1. Mg2Zr2Cd [I4/mmm, #139]: r2SCAN volume 21.9 Å³ per atom
2. Cu2ZnSiTe2Se2 [P1, #1]: r2SCAN volume 23.8 Å³ per atom
3. Fr2PdSb [Amm2, #38]: PBEsol volume 41.0 Å³ per atom
4. Ga2Al3As3Sb2 [Imm2, #44]: r2SCAN volume 25.3 Å³ per atom
5. K2RuBr6 [C2/m, #12]: r2SCAN+D3(BJ) volume 29.7 Å³ per atom
6. NiAu2Zn3 [P4/mmm, #123]: r2SCAN+rVV10 volume 14.1 Å³ per atom
7. In4Al2P3Sb3 [R3, #146]: PBEsol volume 27.8 Å³ per atom
8. Li2GeSO2 [Cc, #9]: r2SCAN volume 13.1 Å³ per atom
9. K4SnPbSe2Te2 [Pm, #6]: HSE06 volume 41.0 Å³ per atom
10. Hg4TeSO8 [P2, #3]: r2SCAN+D3(BJ) volume 17.8 Å³ per atom
11. KLuO2 [R-3m, #166]: r2SCAN volume 15.2 Å³ per atom
12. Cd4SeSPo2 [I-4, #82]: HISS+SOC volume 31.9 Å³ per atom
13. Hf3Ti2Se8Te2 [Cm, #8]: rVV10 volume 25.9 Å³ per atom
14. La2Pt2Au [P4/mbm, #127]: PET-OMAD-S (machine-learned potential) volume 23.3 Å³ per atom
15. ZrMn6AlIn5 [P-6m2, #187]: r2SCAN volume 18.7 Å³ per atom
16. CsNa2CuO2 [Fmmm, #69]: HSE06 volume 18.0 Å³ per atom
17. Cd2OSe [Pnma, #62]: r2SCAN volume 20.3 Å³ per atom
18. BaSrAu2P2 [I-4m2]: HSE06 volume 24.5 Å³ per atom
19. TiIr2 [Fd-3m, #227]: PBEsol volume 15.5 Å³ per atom
20. Cs2MoOCl5 [I4mm]: MACE-MPA-0 (machine-learned potential) volume 31.4 Å³ per atom
21. CsCN5O2 [Cc, #9]: r2SCAN volume 16.7 Å³ per atom
22. Nb2VC2 [C2/m, #12]: r2SCAN volume 12.2 Å³ per atom
23. HfWO5 [Pm, #6]: PBEsol volume 12.8 Å³ per atom
24. suredaite (PbSnS3): r2SCAN volume 24.4 Å³ per atom
25. Rb2NbI6 [Fm-3m, #225]: PBEsol volume 39.4 Å³ per atom
26. NaAlSn2O6 [R3, #146]: SevenNet-0 (machine-learned potential) volume 11.6 Å³ per atom
27. Ti2In2N [C2/m, #12]: r2SCAN volume 16.5 Å³ per atom
28. CaMg3Ti4O12 [Pm]: PBEsol volume 10.2 Å³ per atom
29. Mg3TiCo4 [P4/mmm, #123]: r2SCAN volume 13.0 Å³ per atom
30. HfZrPdS6 [P1, #1]: PET-MAD-S 1.6 (machine-learned potential) volume 22.1 Å³ per atom
31. RbK2Tl3I6 [C2/m, #12]: PET-OMAD-S (machine-learned potential) volume 42.8 Å³ per atom
32. In2Al2P3Sb [Cm, #8]: HSE06 volume 24.8 Å³ per atom